Computed values

InSiS₃ (P3̄1m) / HSE06+D3 / bulk modulus B0 29 GPa
ZrNb₂MoN₄ (P3m1) / PET-MAD-S 1.6 (machine-learned potential) / bulk modulus B0 247 GPa
Ta₅Co (C2/m) / DFT (PBEsol) / bulk modulus B0 218 GPa
GeSi₃C₃Sn (P3m1) / GFN1-xTB (tight binding) / bulk modulus B0 139 GPa
TaPd₈ (I4/mmm) / EAM (force field) / bulk modulus B0 169 GPa
La₂RhAs₂ (P6₃/mmc) / PET-MAD-S 1.6 (machine-learned potential) / bulk modulus B0 78 GPa
TiVSn (I4/mmm) / PET-MAD-S 1.6 (machine-learned potential) / bulk modulus B0 111 GPa
La₆In₂N (Fm3̄m) / DFT (PBEsol) / bulk modulus B0 42 GPa